First-principles data

| compound | symmetry | system | functional | remark | result | measured |
|---|---|---|---|---|---|---|
| Rh1 S1 Sb1 | Pmn21, No. 31 | - | DFT-PBEsol | - | density of states within about 0.2 eV of the Fermi energy 0.050 states/eV per atom; Hill shear modulus 68.69 GPa; polycrystalline Young's modulus (Hill) 176.4 GPa; isotropic Poisson ratio (VRH) 0.284; longitudinal sound speed in the polycrystalline material 5.475 km/s; isotropic aggregate V_S 3.009 km/s | - |
| I1 Pb1 Sb1 Se2 | C2/m, No. 12 | - | DFT-PBEsol | - | electron band mass 0.23 mₑ | - |
| Ir1 O4 Sr2 | P4/mmm, No. 123 | -3% isotropic strain within the (100) plane | DFT (LDA) | - | magnetic moment per atom 0.00 μB/atom | unstrained Ir1 O4 Sr2 (I41/acd): saturation moment per atom = 0.0071 μB (polycrystal, 5 K, weak ferromagnet, moment at 70 kOe, vibrating sample magnetometer) |
| ordered Mg0.25Cd0.75S0.5Se0.5 | R-3m, No. 166 | - | SevenNet-l3i5 (machine-learned potential) | - | elastic stiffness constant C44 25.94 GPa; isotropic Poisson ratio (VRH) 0.322; longitudinal sound speed in the polycrystalline material 4.326 km/s; isotropic aggregate V_S 2.216 km/s; Debye characteristic temperature from elastic data 265.4 K | - |
| K1 Np2 Te6 | Immm, No. 71 | +3% (001) biaxial strain, out-of-plane dimension fixed | DFT-HSE06 | - | density of states within about 0.2 eV of the Fermi energy 0.310 states/eV per atom | - |
| C7H13Cl2N | P212121, No. 19 | - | HISS | - | calculated E_gap 7.15 eV | - |
| Br2 Cl4 S1 Tl2 | I4/mmm, No. 139 | - | DFT-HSE06 | - | volume per atom 28.7 Å3/atom | - |
| Cu3 Ti2 | P4/nmm, No. 129 | +2.25% shear deformation between [100] and [001] | DFT-PBEsol | - | magnetic moment per atom 0.06 μB/atom | - |
| Ag1 Cu4 Dy1 | F-43m, No. 216 | +1% isotropic strain within the (111) plane | DFT-PBEsol | - | magnetic moment per atom 0.81 μB/atom | unstrained Ag1 Cu4 Dy1 (AuBe5 type, F-43m): saturation moment per atom = 1.47 μB (polycrystal, 4.2 K, extrapolated to infinite field, Faraday magnetization) |
| La2Cu2S5 | P42/m | - | DFT-r2SCAN | - | mass per unit volume 4.694 g/cm³; average distance from each atom to its closest neighbor 2.500 Å; cell parameter a 7.803 Å; lattice constant c 6.569 Å; mean first-shell distance at the S site 2.505 Å | - |
| Cd3Hg4SSe6 | Cm | - | MS0 | - | calculated E_gap 0.00 eV | - |
| ordered Cd0.5Mg0.375Zn0.125S0.25Te0.75 | Cm, No. 8 | - | DFT-r2SCAN | - | volume per atom 31.0 Å3/atom | - |
| CePdAs2 | P4/nmm | - | PBEsol+SOC | - | density of states within about 0.2 eV of the Fermi energy 0.971 states/eV per atom | - |
| N1 Nb1 Ti3 | Pm-3m, No. 221 | cell parameters taken from Hf3NbN | revTPSS | - | calculated E_gap 0.00 eV | - |
| F4 Si1 | I-43m, No. 217 | - | HSE06+D3 | - | bulk modulus B_0 8 GPa | - |
| Hf3GaN2 | Immm | - | WC | - | density of states within about 0.2 eV of the Fermi energy 0.290 states/eV per atom | - |
| Co1 Mo1 Pd2 | P4/mmm, No. 123 | - | DFT-r2SCAN | - | magnetic moment per atom 0.58 μB/atom | - |
| Ba3Sc4O9 | R-3 | - | SevenNet-0+D3(BJ) (machine-learned potential) | doubtful | Hill shear modulus 64.51 GPa; polycrystalline Young's modulus (Hill) 165.0 GPa; isotropic Poisson ratio (VRH) 0.279; longitudinal sound speed in the polycrystalline material 6.320 km/s; isotropic aggregate V_S 3.501 km/s; Debye characteristic temperature from elastic data 476.1 K | - |
| C5 Hf1 V4 | R-3m, No. 166 | - | DFT-r2SCAN | - | mass per unit volume 7.647 g/cm³; average distance from each atom to its closest neighbor 2.105 Å; cell parameter a 3.013 Å; lattice constant c 36.66 Å; mean distance d_avg of the 6 nearest atoms from the V site 2.100 Å | - |
| Ga2 S2 Se1 Te1 Zn1 | P1, No. 1 | +1.6% [001] uniaxial strain, lateral dimensions fixed | DFT-r2SCAN | - | 50th-percentile optical transition energy 5.500 eV; strain energy E_s 1.757 meV/atom; uniaxial stress (tension positive) 1.593 GPa | - |
| Co1 Cr1 Pt6 | P4mm, No. 99 | - | DFT-PBEsol | - | magnetic moment per atom 0.00 μB/atom | - |
| Na1 Nb1 O6 W1 | P-421m, No. 113 | -0.5% isotropic strain within the (001) plane | DFT-HSE06 | - | cell parameter a 4.714 Å; lattice constant c 10.02 Å; mass per unit volume 5.903 g/cm³; average distance from each atom to its closest neighbor 1.900 Å; d_min(Nb–first shell) 1.887 Å; distance from Nb to its farthest first-shell neighbor 2.056 Å | - |
| Bi3 La6 P1 Se2 | C2/m, No. 12 | - | DFT-PBEsol | without LO-TO splitting | highest Γ-point phonon frequency 226 1/cm | - |
| Nb1 Pt1 | P2/m, No. 10 | - | DFT-r2SCAN | - | mean distance d_avg of the 12 nearest atoms from the Pt site 2.840 Å | - |